First-principles data

| formula | space group | system | experiment | theory | result |
|---|---|---|---|---|---|
| Mo2NiB2(110) slab | P4/mbm | non-spin-polarized | - | r2SCAN meta-GGA | surface energy 3.51 J/m2 |
| ThC | P-3m1 | - | - | DFT (PBEsol) | magnetic moment 0.00 μB/atom |
| Lu3Fe2Si2As | Cmcm | - | - | r2SCAN meta-GGA | bulk modulus 95 GPa |
| LaCoSn | P63/mmc | - | - | r2SCAN meta-GGA | density 7.04 g/cm³; energy above competing phases 217 meV/atom; cohesive energy 4.37 eV/atom; states at Fermi level 0.39 per eV per atom |
| Cu2AgIn3 | P-4m2 | - | - | r2SCAN meta-GGA | volume 18.7 Å³/atom |
| GeS3 | C2221 | - | GeS3 (amorphous): optical gap = 2.73 eV | r2SCAN+rVV10 | calculated band gap 1.98 eV |
| Sc2GaO4 | C2/c | - | - | r2SCAN meta-GGA | density 4.01 g/cm³; energy above competing phases 106 meV/atom; cohesive energy 6.33 eV/atom |
| Li2InAlTe4 | I-4 | light: 450, lifetime: 1, gap: G0W0, bands: semilocal | - | G₀W₀@r2SCAN, with r2SCAN's spin-orbit correction | calculated band gap in the cell 2.91 eV |
| NaAgO2 | C2/m | - | - | r2SCAN meta-GGA | density 5.24 g/cm³; cohesive energy 3.20 eV/atom |
| LiAlO2(101) slab | I-42d | - | - | r2SCAN+rVV10 | surface energy 1.84 J/m2 |
| LiFeGe | P21/m | - | - | r2SCAN meta-GGA | largest atomic moment 2.72 μB; magnetisation 0.00 T; size of the spin polarisation at Fermi level 0.00 %; lead of parallel spins over the best other order -15 meV per magnetic atom |
| NdCuO3 | Pnma | - | - | r2SCAN+U | volume 12.3 Å³/atom |
| Nb4Cr3Cu3 | P-3m1 | - | - | r2SCAN meta-GGA | volume 14.8 Å³/atom |
| TaBF8 | P212121 | - | - | r2SCAN meta-GGA | density 4.14 g/cm³; energy above competing phases -1 meV/atom; cohesive energy 5.40 eV/atom |
| LiMnTe2 | P-31m | - | - | r2SCAN meta-GGA | magnetic moment 1.01 μB/atom |
| Zr3MnRuAlO | F-43m | - | - | r2SCAN meta-GGA | shear modulus 92 GPa; Young's modulus 230 GPa |
| VO2 | P4/mnc | - | VO2 (P21/c): density = 4.65 g/cm³ | r2SCAN+U | density 4.04 g/cm³; energy above competing phases 21 meV/atom |
| AgPbSnSbTe4 | Pmmm | - | - | r2SCAN meta-GGA | volume 30.9 Å³/atom |
| Zn4PF5 | P-4m2 | - | - | r2SCAN+rVV10 | volume 13.9 Å³/atom |
| Mn2AlSn3Si3 | I4/mmm | - | - | r2SCAN meta-GGA | shear modulus 39 GPa; Young's modulus 100 GPa |
| Ba3Mo2As4 | Cm | - | - | r2SCAN meta-GGA | density 5.71 g/cm³; energy above competing phases 38 meV/atom; cohesive energy 4.14 eV/atom; states at Fermi level 0.33 per eV per atom |
| SrBiMn2ScO3 | I4mm | - | - | r2SCAN meta-GGA | formation energy -2.12 eV/atom |
| BaSiBi2 | C2/c | - | - | r2SCAN meta-GGA | volume 33.5 Å³/atom |
| MgNi2Bi | P3 | - | - | r2SCAN+rVV10 | density 8.46 g/cm³; energy above competing phases 93 meV/atom; cohesive energy 3.61 eV/atom; states at Fermi level 0.61 per eV per atom |